Calculated properties

Co4P4SeS3 in R3 / HSE06 hybrid DFT / heat of formation -0.56 eV/atom
TiAg2BeS4 in I-42m, No. 121 / HSE06 hybrid DFT / heat of formation -0.82 eV/atom
Al9Ni2Ti in P-1, No. 2 / r2SCAN meta-GGA / heat of formation -0.23 eV/atom
ZrPdCu4 in F-43m / r2SCAN+rVV10 / heat of formation -0.35 eV/atom
Ta3W2Nb in P4/mmm / PET-OMat-S (machine-learned potential) / heat of formation -0.06 eV/atom
SnGe3O8 in P2/m, No. 10 / DFT (PBEsol) / heat of formation -1.71 eV/atom
Mn2OSe in Fdd2, No. 43 / DFT (PBEsol) (remark: doubtful: it relaxed to a cell whose proportions differ from the given one's by over 8%) / heat of formation -0.85 eV/atom
Sr2SiS4 in P2_1/m, No. 11 / vdW-DF2 / heat of formation -1.89 eV/atom
Rb3KH4Po4 in Imm2, No. 44 / DFT-LDA / heat of formation -0.53 eV/atom
Zn2Pb2Bi3As in C2 / r2SCAN meta-GGA / heat of formation 0.04 eV/atom
Zr2CO in P4/mmm, No. 123 / rev-vdW-DF2 / heat of formation -1.89 eV/atom
TiRh7 in Fm-3m / DFT-LDA / heat of formation -0.35 eV/atom
Li2NaAsBr6 in R-3, No. 148 / r2SCAN+SOC / heat of formation -1.33 eV/atom
Pt5In in P-62m / HSE06 hybrid DFT / heat of formation -0.29 eV/atom
In2GaBAs4 in Pmm2 / HSE06 hybrid DFT (remark: doubtful: it includes the strain energy of another functional's geometry) / heat of formation -0.14 eV/atom
Cs2SeI4 in I4/mmm, No. 139 / HSE06 hybrid DFT / heat of formation -1.05 eV/atom
Al5InAs4Sb2 in P3m1, No. 156 / r2SCAN meta-GGA / heat of formation -0.42 eV/atom
NbInTlNaTe4 in I222, No. 23 / DFT (PBEsol) / heat of formation -0.32 eV/atom
Sc4NO3 in Pm-3m / SevenNet-0 (machine-learned potential) / heat of formation -2.71 eV/atom
WCu2Al in P4mm / HSE06 hybrid DFT (remark: doubtful: it includes the strain energy of another functional's geometry) / heat of formation 0.06 eV/atom
In2La3 in Immm, No. 71 / PET-OMAD-S (machine-learned potential) / heat of formation -0.50 eV/atom
Mg2Be2STe3 in P-4m2, No. 115 / r2SCAN meta-GGA / heat of formation -0.77 eV/atom
MgCa5 in P4/mmm, No. 123 / r2SCAN meta-GGA / heat of formation -0.02 eV/atom
Ta2HfGe2Si4 in C222, No. 21 / r2SCAN meta-GGA / heat of formation -0.39 eV/atom
AlGaB3N5 in R3m, No. 160 / r2SCAN meta-GGA / heat of formation -0.86 eV/atom
LaAgPt2Zn2 in Cccm / DFT-LDA (remark: doubtful: it includes the strain energy of another functional's geometry) / heat of formation -0.61 eV/atom
AuGeAs in R3m, No. 160 / r2SCAN meta-GGA / heat of formation -0.04 eV/atom
WMo2O8 in P-3m1 / DFT-LDA (remark: doubtful: it includes the strain energy of another functional's geometry) / heat of formation -2.21 eV/atom
TiZrSi2 in Pmn2_1, No. 31 / LAK (remark: doubtful: it includes the strain energy of another functional's geometry) / heat of formation -0.79 eV/atom
Mo2NbZrGe2 in P4mm, No. 99 / PET-OMAD-S (machine-learned potential) / heat of formation -0.47 eV/atom
Ti3VSi2Ge2 in Pm, No. 6 / SevenNet-0 (machine-learned potential) / heat of formation -0.62 eV/atom
A15 AuZr3 / PET-OMat-S (machine-learned potential) / heat of formation -0.36 eV/atom